α-Ta5Si3: calculated and measured properties

### Resistivity at 300 K
| source | value | notes |
|---|---|---|
| lab | 108 μΩ cm | - |
| r2SCAN | 73.79 μΩ cm | calculated |
| PBEsol + SOC | 98 μΩ cm | calculated |
| the Boltzmann equation for a metal (on r2SCAN's electron-phonon coupling, with PBEsol's spin-orbit correction) | 32.25 μΩ cm | calculated |

### Thermal expansion at 300 K
| source | value | notes |
|---|---|---|
| lab | 8 10⁻⁶/K | T2, along c, 293 to 1273 K |
| lab | 5.5 10⁻⁶/K | T2, along a, 293 to 1273 K |
| r2SCAN | 5.8 10⁻⁶/K | calculated |

### Formation energy
| source | value | notes |
|---|---|---|
| lab | -335 kJ/mol, or -0.434 eV/atom | formation enthalpy, 298 K |
| HSE06 | -0.74 eV/atom | calculated |
| vdW-DF-cx | -0.631 eV/atom | calculated |
| r2SCAN+rVV10, corrected for spin-orbit coupling | -0.691 eV/atom | calculated |
| r2SCAN | -0.662 eV/atom | calculated |
| r2SCAN, corrected for spin-orbit coupling | -0.678 eV/atom | calculated |
| HSEsol | -0.77 eV/atom | calculated |
| HSE06+D3 | -0.837 eV/atom | calculated |
| BLYP | -0.397 eV/atom | calculated |
| vdW-DF3-opt2 | -0.596 eV/atom | calculated |
| AM05 | -0.703 eV/atom | calculated |
| r2SCAN+D4 | -0.685 eV/atom | calculated |
| LDA | -0.657 eV/atom | calculated |
| the RPA on formation and cohesion (on r2SCAN's orbitals) | -0.603 eV/atom | calculated |
| PBE | -0.615 eV/atom | calculated |

### Band gap
| source | value | notes |
|---|---|---|
| lab | 0 eV | metallic, no gap |
| WC | 0.00 eV | calculated |
| SCAN | 0.00 eV | calculated |
| LDA (VWN) | 0.00 eV | calculated |
| MS2 | 0.00 eV | calculated |
| r2SCAN+rVV10 | 0.00 eV | calculated |
| r2SCAN | 0.00 eV | calculated |
| optB88-vdW | 0.00 eV | calculated |
| BLYP+SOC | 0.00 eV | calculated |
| LDA | 0.00 eV | calculated |
| PBE | 0.00 eV | calculated |
| PBEsol | 0.00 eV | calculated |
| rev-vdW-DF2 | 0.00 eV | calculated |
| rSCAN | 0.00 eV | calculated |
| HSE06 | 0.00 eV | calculated |